DFT results

Calculations on Au1 Br2 S2 Se4 [P-1] with r²SCAN+rVV10 yield an E(VB) − E(VB−1) in the spin channel of the valence-band maximum of 0.47 eV.
Calculations on Cu1 F5 Li2 [C2/c] with r²SCAN yield an abs(C_Q) for Cu of 35.2 MHz and a frequency of the uppermost Cu NQR line of 17.9 MHz.